r2SCAN+rVV10 run on monoclinic CsIn3S5 [No. 14] finished: theoretical Kane energy at the minimum direct band gap = 1.49 eV
r2SCAN run on trigonal HgIn2Se2 [No. 164] finished: theoretical Kane energy at the minimum direct band gap = 3.73 eV
r2SCAN+rVV10 run on triclinic ordered Ga0.5Al1.5Te3 [No. 1] finished: theoretical Kane energy at the minimum direct band gap = 0.02 eV
r2SCAN run on rhombohedral Ba2ZrSbO6 [No. 146] finished: theoretical Kane energy at the minimum direct band gap = 1.27 eV
r2SCAN run on tetragonal ordered PbHf0.25Ti0.75O3 [No. 107] finished: theoretical Kane energy at the minimum direct band gap = 0.04 eV
r2SCAN+U run on tetragonal Cu3VO4 [No. 121] finished: theoretical Kane energy at the minimum direct band gap = 0.04 eV, theoretical absorption onset relative to the band gap = 0.54 eV, 589 nm birefringence = 0.106, refractive index at a wavelength of 589 nm = 3.54
r2SCAN run on tetragonal Tl4CdNb2O8 [No. 81] finished: theoretical Kane energy at the minimum direct band gap = 1.43 eV
r2SCAN+U run on trigonal Nb2V4O9 [No. 165], gap: HSE06, wavelength: 589, thickness: 30 finished: theoretical Kane energy at the minimum direct band gap = 0.00 eV